phonons at Γ and the response to a field (r2SCAN) run on cotunnite-type BaH2 finished: static dielectric constant used in AMSET = 10.5, effective polar optical phonon energy = 109 meV
phonons at Γ and the response to a field (r2SCAN) run on hexagonal La2O2S [P-3m1] finished: static dielectric constant used in AMSET = 16.1, effective polar optical phonon energy = 54 meV
phonons at Γ and the response to a field (r2SCAN+rVV10) run on Se4TaTl3 [I-43m] finished: static dielectric constant used in AMSET = 17.6, effective polar optical phonon energy = 13 meV
phonons at Γ and the response to a field (r2SCAN) run on Ag2CdGeS4 [Pna21] finished: static dielectric constant used in AMSET = 9.2, effective polar optical phonon energy = 29 meV
phonons at Γ and the response to a field (r2SCAN+rVV10) run on BaSi2-type BaGe2 finished: static dielectric constant used in AMSET = 18.6, effective polar optical phonon energy = 15 meV
phonons at Γ and the response to a field (r2SCAN) run on Cd5OS4 [I-4m2] finished: static dielectric constant used in AMSET = 9.9, effective polar optical phonon energy = 39 meV
phonons at Γ and the response to a field (r2SCAN) run on Cu2GaInS3Te [P1], temperature: 600, bands: hse06, carriers: holes, doping: 19 finished: static dielectric constant used in AMSET = 11.9, effective polar optical phonon energy = 32 meV
phonons at Γ and the response to a field (r2SCAN) run on Cu2InAlSeS3 [P1] finished: static dielectric constant used in AMSET = 9.7, effective polar optical phonon energy = 35 meV
phonons at Γ and the response to a field (r2SCAN+rVV10) run on AlKSb4 [Pnma], temperature: 600, bands: hse06, carriers: electrons, doping: 19 finished: static dielectric constant used in AMSET = 13.0, effective polar optical phonon energy = 17 meV
phonons at Γ and the response to a field (r2SCAN+rVV10) run on SnGe4Te4Se [R3m], temperature: 600, bands: hse06, carriers: holes, doping: 19 finished: static dielectric constant used in AMSET = 84.1, effective polar optical phonon energy = 19 meV
phonons at Γ and the response to a field (r2SCAN) run on Cu2MgSiTe4 [I-42m], temperature: 300, bands: hse06, carriers: electrons, doping: 19 finished: static dielectric constant used in AMSET = 10.8, effective polar optical phonon energy = 31 meV
phonons at Γ and the response to a field (r2SCAN+rVV10) run on Bi2O2Pb2S3 [C2/m], temperature: 900, bands: hse06, carriers: electrons, doping: 19 finished: static dielectric constant used in AMSET = 54.6, effective polar optical phonon energy = 33 meV
phonons at Γ and the response to a field (r2SCAN+rVV10) run on Mg2N3Ta [Cmc21] finished: static dielectric constant used in AMSET = 9.2, effective polar optical phonon energy = 87 meV
phonons at Γ and the response to a field (r2SCAN) run on AlBa3P3 [Cmce], temperature: 600, bands: hse06, carriers: holes, doping: 19 finished: static dielectric constant used in AMSET = 20.2, effective polar optical phonon energy = 27 meV
phonons at Γ and the response to a field (r2SCAN+rVV10) run on Cd2Zn2SeS3 [C2] finished: static dielectric constant used in AMSET = 9.1, effective polar optical phonon energy = 35 meV
phonons at Γ and the response to a field (r2SCAN) run on BaHfN2 [P4/nmm] finished: static dielectric constant used in AMSET = 27.7, effective polar optical phonon energy = 42 meV
phonons at Γ and the response to a field (r2SCAN+rVV10) run on AlCuHg2Te4 [I-4], temperature: 600, bands: hse06, carriers: electrons, doping: 19 finished: static dielectric constant used in AMSET = 16.9, effective polar optical phonon energy = 12 meV
phonons at Γ and the response to a field (r2SCAN+rVV10) run on InNa5S4 [P21/m] finished: static dielectric constant used in AMSET = 8.7, effective polar optical phonon energy = 30 meV
phonons at Γ and the response to a field (r2SCAN+rVV10) run on chalcopyrite As2SnZn finished: static dielectric constant used in AMSET = 15.7, effective polar optical phonon energy = 30 meV
phonons at Γ and the response to a field (r2SCAN) run on LiGaSi [F-43m] finished: static dielectric constant used in AMSET = 19.8, effective polar optical phonon energy = 43 meV
phonons at Γ and the response to a field (r2SCAN+rVV10) run on Pb2SSe [R-3m] finished: static dielectric constant used in AMSET = 206.3, effective polar optical phonon energy = 23 meV
phonons at Γ and the response to a field (r2SCAN+rVV10) run on Cl2NaO4Sb3 [Amm2] finished: static dielectric constant used in AMSET = 25.9, effective polar optical phonon energy = 43 meV
phonons at Γ and the response to a field (r2SCAN) run on CdMg2Se5Zn2 [Imm2] finished: static dielectric constant used in AMSET = 8.4, effective polar optical phonon energy = 31 meV
phonons at Γ and the response to a field (r2SCAN+rVV10) run on Au2BaS2 [I41/amd] finished: static dielectric constant used in AMSET = 13.1, effective polar optical phonon energy = 11 meV